Simulation summary

Q: What does DD-r²SCAN give for interstitial Au in wurtzite GaN in P63mc (in its lowest form at each charge) (remark: not checked against measurements)?
A: The (0/1+) thermodynamic transition level above the valence band edge is 3.42 eV, the pressure coefficient of ε(+1/0) − EV is 7 meV/GPa and the pressure coefficient of EC − ε(+1/0) is 31 meV/GPa.

Q: What does r²SCAN with HSE06 band edges give for a molybdenum-on-magnesium substitution (Mo_Mg) in normal spinel Al2MgO4 (remark: less sure for a partly filled d or f shell; a charge may not be stable; the host's gap may be too narrow)?
A: The (2-/1-) thermodynamic transition level above the valence band edge is 7.05 eV and the (2-/1-) thermodynamic transition level below the conduction band edge is 0.13 eV.

Task: estimate the DFT-HSE06 result for the zinc interstitial (Zn_i) in h-BN (remark: a lower state may be missing; the host's gap may be too narrow; this method missed its lab check).
Answer: (1+/2+) thermodynamic transition level above the valence band edge 2.41 eV, (1+/2+) thermodynamic transition level below the conduction band edge 3.11 eV, (0/1+) thermodynamic transition level above the valence band edge 2.97 eV, (0/1+) thermodynamic transition level below the conduction band edge 2.54 eV, (1-/0) thermodynamic transition level above the valence band edge 5.17 eV and (1-/0) thermodynamic transition level below the conduction band edge 0.35 eV

Task: estimate the DFT-r2SCAN result for an oxygen-on-phosphorus substitution (O_P) in InP (most stable geometry for each charge state).
Answer: (0/1+) thermodynamic transition level above the valence band edge 0.86 eV, pressure coefficient of ε(+1/0) − EV 4 meV/GPa and pressure coefficient of EC − ε(+1/0) 81 meV/GPa

Q: What does r²SCAN+rVV10+SOC give for interstitial Fe inside the layer in free-standing monolayer 2H-WSe2 (remark: the same atoms are lower as another defect; such values missed their lab check)?
A: The (1-/0) thermodynamic transition level above the valence band edge is 1.09 eV, the (1-/0) thermodynamic transition level below the conduction band edge is 0.32 eV and the charge-state transition energy E(0/-1) on the absolute vacuum scale is -4.00 eV.

Task: estimate the DFT-r2SCAN result for the nitrogen interstitial (N_i) in monoclinic HfO2 in P21/c, #14 (most stable geometry for each charge state) (remark: not checked against measurements).
Answer: (2+/3+) thermodynamic transition level above the valence band edge 0.23 eV, pressure coefficient of ε(+3/+2) − EV -15 meV/GPa and pressure coefficient of EC − ε(+3/+2) 20 meV/GPa

Q: What does HISS give for a zirconium-on-silicon substitution (Zr_Si) in β-N4Si3 (net spin moment: 1 μB for charge -1, 0 μB for charge -2) (remark: this method missed its lab check)?
A: The (2-/1-) thermodynamic transition level above the valence band edge is 5.82 eV and the (2-/1-) thermodynamic transition level below the conduction band edge is 0.80 eV.

Task: estimate the DFT-HSE06 result for a tin-on-lead substitution (Sn_Pb) in O3PbZr in Pbam, #55 (Wyckoff site 4g, coordinated by 4 O atoms, average bond length 2.50 Å) (remark: a charge may not be stable; the carriers may be the host's own; the host's gap is unsure).
Answer: (2-/0) thermodynamic transition level above the valence band edge 3.77 eV and (2-/0) thermodynamic transition level below the conduction band edge 0.12 eV

Q: What does HISS give for W on Hf's site in HfZrO4 in Pc (net spin 1 μB at charge -5 and 0 μB at charge -6) (remark: one charge is never the lowest (negative U); the same atoms are lower as another defect; an unsure charge correction; the host itself traps this carrier about as well; this method missed its lab check)?
A: The (6-/5-) thermodynamic transition level above the valence band edge is 6.36 eV and the (6-/5-) thermodynamic transition level below the conduction band edge is 0.14 eV.

Task: estimate the DD-RSH-CAM result for Zn on C's site in 4H-SiC in P63mc (on the 2b site with 4 Si neighbours at a mean 1.88 Å).
Answer: (0/1+) thermodynamic transition level above the valence band edge 1.82 eV, (0/1+) thermodynamic transition level below the conduction band edge 1.51 eV, (1-/0) thermodynamic transition level above the valence band edge 2.47 eV, (1-/0) thermodynamic transition level below the conduction band edge 0.87 eV, (2-/1-) thermodynamic transition level above the valence band edge 2.94 eV and (2-/1-) thermodynamic transition level below the conduction band edge 0.40 eV

Task: estimate the DFT-HSE06 result for (Y_MoV_S) pair in suspended monolayer 2H-MoS2 (remark: such values missed their lab check).
Answer: (1-/0) thermodynamic transition level above the valence band edge 1.02 eV, (1-/0) thermodynamic transition level below the conduction band edge 1.20 eV, charge-state transition energy E(0/-1) on the absolute vacuum scale -5.36 eV, (2-/1-) thermodynamic transition level above the valence band edge 2.10 eV, (2-/1-) thermodynamic transition level below the conduction band edge 0.12 eV and charge-state transition energy E(-1/-2) on the absolute vacuum scale -4.27 eV

Q: What does DD-RSH-CAM + a hydrogenic model with r²SCAN's band mass give for the lithium interstitial (Li_i) in zinc-blende Ge0.5Si0.5 (remark: a lower state may be missing; this method missed its lab check)?
A: The (0/1+) thermodynamic transition level above the valence band edge is 0.99 eV and the (0/1+) thermodynamic transition level below the conduction band edge is 0.02 eV.

Task: estimate the DD-RSH-CAM result for the tungsten interstitial (W_i) in SeZn (remark: a lower state may be missing; spin-orbit coupling matters here, and is left out; less sure for a partly filled d or f shell; this method missed its lab check).
Answer: (2+/3+) thermodynamic transition level above the valence band edge 1.14 eV, (2+/3+) thermodynamic transition level below the conduction band edge 1.94 eV, (1+/2+) thermodynamic transition level above the valence band edge 1.91 eV, (1+/2+) thermodynamic transition level below the conduction band edge 1.17 eV, (0/1+) thermodynamic transition level above the valence band edge 2.66 eV and (0/1+) thermodynamic transition level below the conduction band edge 0.42 eV

Task: estimate the DFT-HSE06 result for a tungsten-on-gallium substitution (W_Ga) in monoclinic Ga2O3 (6-coordinate Ga site, mean Ga–O bond length 2.00 Å, spin-only moments 0 μB (charge +3) and 1 μB (charge +2)).
Answer: (2+/3+) thermodynamic transition level above the valence band edge 1.96 eV and (2+/3+) thermodynamic transition level below the conduction band edge 2.25 eV

Task: estimate the DFT-HSE06 result for a phosphorus-on-yttrium substitution (P_Y) in rhombohedral FOY in R-3m, #166 (remark: the host's gap may be too narrow).
Answer: (0/2+) thermodynamic transition level above the valence band edge 4.17 eV and (0/2+) thermodynamic transition level below the conduction band edge 2.46 eV

Q: What does DFT-HSE06 give for a beryllium-on-indium substitution (Be_In) in ordered In0.125Al0.875N in Cm, #8 (chemically ordered alloy) (remark: the host's gap may be too narrow; not checked against measurements)?
A: The (1-/0) thermodynamic transition level above the valence band edge is 1.03 eV and the (1-/0) thermodynamic transition level below the conduction band edge is 3.52 eV.

Q: What does r²SCAN with HSE06 band edges give for W on Al's site in alpha-Al2O3 in R-3c (remark: spin-orbit coupling matters here, and is left out; less sure for a partly filled d or f shell; an unsure finite-size correction; the host's gap may be too narrow)?
A: The (2+/3+) thermodynamic transition level above the valence band edge is 2.41 eV and the (2+/3+) thermodynamic transition level below the conduction band edge is 5.70 eV.

Task: estimate the HISS result for interstitial Rh in diamond cubic Si in Fd-3m (net spin 1 μB at charge 0 and 0 μB at charge -1) (remark: this method missed its lab check).
Answer: (1-/0) thermodynamic transition level above the valence band edge 0.85 eV and (1-/0) thermodynamic transition level below the conduction band edge 0.57 eV

Q: What does DFT-HSE06 give for a zinc-on-indium antisite defect (Zn_In) in GaInO4Zn in P2/m, #10 (cation-ordered model, 6-fold O-coordinated In site, mean neighbour distance 2.19 Å, spin moment 1 μB at charge 0 and 0 μB at charge -1, higher-energy local minimum at charge -1)?
A: The (1-/0) thermodynamic transition level above the valence band edge is 0.54 eV and the (1-/0) thermodynamic transition level below the conduction band edge is 2.48 eV.

Task: estimate the DFT-HSE06 result for a silicon-on-tellurium substitution (Si_Te) in 2H-MoTe2 (remark: a lower state may be missing).
Answer: (1-/0) thermodynamic transition level above the valence band edge 1.04 eV and (1-/0) thermodynamic transition level below the conduction band edge 0.17 eV

Q: What does HSE06 on r²SCAN geometries give for an added Ru atom in a-La2O3 (averaged over the lowest-energy site in each cell) (remark: not checked against measurements; a learned potential made the glass; this method may prefer other sites)?
A: The (3+/4+) thermodynamic transition level above the valence band edge is 1.25 eV, the (2+/3+) thermodynamic transition level above the valence band edge is 2.41 eV, the (1+/2+) thermodynamic transition level above the valence band edge is 3.12 eV and the (0/1+) thermodynamic transition level above the valence band edge is 3.28 eV.

Q: What does DFT-HSE06 give for interstitial H in Si2N2O in Cmc21 (in its lowest form at each charge) (remark: not checked against measurements)?
A: The (1-/1+) thermodynamic transition level above the valence band edge is 3.80 eV, the pressure coefficient of ε(+1/-1) − EV is 25 meV/GPa and the pressure coefficient of EC − ε(+1/-1) is 32 meV/GPa.

Task: estimate the r²SCAN with HSE06 band edges result for Re on Al's site in wurtzite AlN in P63mc (remark: spin-orbit coupling matters here, and is left out; less sure for a partly filled d or f shell; the host's gap may be too narrow).
Answer: (2-/1-) thermodynamic transition level above the valence band edge 4.98 eV and (2-/1-) thermodynamic transition level below the conduction band edge 0.62 eV

Q: What does DD-RSH-CAM give for Si on Li's site in ferroelectric LiTaO3 in R3c?
A: The (2+/3+) thermodynamic transition level above the valence band edge is 5.82 eV, the (2+/3+) thermodynamic transition level below the conduction band edge is 0.80 eV, the (1+/2+) thermodynamic transition level above the valence band edge is 6.34 eV and the (1+/2+) thermodynamic transition level below the conduction band edge is 0.28 eV.

Task: estimate the rev-vdW-DF2 result for Ga-for-Ge substitution in suspended single-layer GeSe with puckered (phosphorene-like) structure (remark: such values missed their lab check).
Answer: (1-/0) thermodynamic transition level above the valence band edge 0.44 eV, (1-/0) thermodynamic transition level below the conduction band edge 0.75 eV and charge-state transition energy E(0/-1) on the absolute vacuum scale -4.27 eV

Task: estimate the r²SCAN with HSE06 band edges result for a gallium-on-zirconium substitution (Ga_Zr) in zircon-type O4SiZr (remark: a charge may not be stable; an unsure finite-size correction; the carriers may be the host's own; the host's gap may be too narrow; this method missed its lab check).
Answer: (3-/2-) thermodynamic transition level above the valence band edge 6.16 eV and (3-/2-) thermodynamic transition level below the conduction band edge 0.28 eV

Q: What does DD-RSH-CAM give for a scandium-on-tantalum substitution (Sc_Ta) in B-O5Ta2 (remark: less sure for a partly filled d or f shell)?
A: The (1-/0) thermodynamic transition level above the valence band edge is 1.66 eV, the (1-/0) thermodynamic transition level below the conduction band edge is 3.99 eV, the (2-/1-) thermodynamic transition level above the valence band edge is 2.06 eV and the (2-/1-) thermodynamic transition level below the conduction band edge is 3.59 eV.

Q: What does r²SCAN+rVV10+SOC give for substitutional Sn on the Se site in freestanding 2H-MoSe2 monolayer (remark: such values missed their lab check)?
A: The (2-/1-) thermodynamic transition level above the valence band edge is 1.84 eV, the (2-/1-) thermodynamic transition level below the conduction band edge is -0.38 eV and the charge-state transition energy E(-1/-2) on the absolute vacuum scale is -3.64 eV.

Q: What does DD-RSH-CAM give for an aluminum-on-tungsten substitution (Al_W) in O3W in P21/c, #14 (remark: a charge may not be stable)?
A: The (1+/2+) thermodynamic transition level above the valence band edge is 1.89 eV, the (1+/2+) thermodynamic transition level below the conduction band edge is 1.98 eV, the (0/1+) thermodynamic transition level above the valence band edge is 2.04 eV and the (0/1+) thermodynamic transition level below the conduction band edge is 1.83 eV.

Task: estimate the DFT-HSE06 result for a ruthenium-on-barium substitution (Ru_Ba) in tetragonal BaO3Ti (remark: the perfect host is probably unstable at 0 K; less sure for a partly filled d or f shell; a charge may not be stable; an unsure finite-size correction; the carriers may be the host's own; the host's gap is unsure).
Answer: (5+/6+) thermodynamic transition level above the valence band edge 0.19 eV and (5+/6+) thermodynamic transition level below the conduction band edge 3.18 eV

Q: What does r²SCAN+rVV10 give for W on S's site in free-standing monolayer 2H-WS2 (remark: such values missed their lab check)?
A: The (0/1+) thermodynamic transition level above the valence band edge is 0.68 eV, the (0/1+) thermodynamic transition level below the conduction band edge is 1.29 eV, the charge-state transition energy E(+1/0) on the absolute vacuum scale is -5.27 eV, the (1-/0) thermodynamic transition level above the valence band edge is 1.76 eV, the (1-/0) thermodynamic transition level below the conduction band edge is 0.21 eV and the charge-state transition energy E(0/-1) on the absolute vacuum scale is -4.19 eV.

Q: What does DD-PBE0 on r²SCAN geometries give for an added Cu atom in a-HfO2 (averaged over the lowest-energy site in each cell) (remark: not checked against measurements; a learned potential made the glass)?
A: The (1+/2+) thermodynamic transition level above the valence band edge is 2.52 eV.